First-principles data

formula  system  functional  remark  shift of the onset of the O K-edge absorption (relative to the same atom without the defect) [eV]  shift of the centroid of the O K-edge absorption (relative to the same atom without the defect) [eV]
amorphous In-Ga-Zn oxide (In:Ga:Zn = 2:1:3)  O atom (neighbours Ga at 1.95 Å (which has 5 O), Zn at 2.11 Å (3 O), In at 2.34 Å (5 O), In at 2.36 Å (6 O), In at 2.46 Å (5 O); 2.1 Å from the defect) at an O vacancy (charge 0; the missing O was bonded to 2 In and 1 Zn; nearest metals Zn at 1.3 Å, In at 2.1 Å, In at 2.2 Å, Ga at 2.9 Å and Ga at 3.0 Å)  r2SCAN with a full core hole  such values missed their lab check; a learned potential made the glass  -0.29  -0.28
amorphous In-Ga-Zn-O (In:Ga:Zn = 5:1:6)  O atom (neighbours In at 2.03 Å (which has 5 O), In at 2.08 Å (3 O), In at 2.09 Å (5 O); 2.55 Å from the defect) at an O vacancy (charge 0; the missing O was bonded to 3 In; nearest metals In at 1.5 Å, In at 2.2 Å, In at 2.6 Å, In at 3.5 Å and Zn at 3.5 Å)  LAK with a full core hole on r2SCAN geometries  such values missed their lab check; a learned potential made the glass; includes a lasting rearrangement of the glass  -0.42  0.17